Calculated properties

Crystal & Case & Method & Remark & log10 relative uptake rate of Cu(111) with respect to the H-terminated surface of SiC at 150 °C & log10 relative uptake rate of Cu(111) with respect to the H-terminated surface of SiC at 250 °C & log10 relative uptake rate of Cu(111) with respect to the H-terminated surface of SiC at 350 °C \\
\hline
bare Cu(111) versus 4H-SiC(0001), with one H on each top Si atom & initial uptake of (cyclopentadienyl)tris(dimethylamido)hafnium with no inhibitor, under 10 Pa of precursor & transition-state theory on rev-vdW-DF2//r2SCAN+rVV10 (no better than guessing on published processes) & this method missed its lab check on sticking probabilities; first steps on ideal surfaces, not a film's selectivity; this approach missed its lab check on selectivity; uptake on Cu(111) may be too high; uptake on H-terminated SiC is rough & 22.2 & 18.3 & 15.6 \\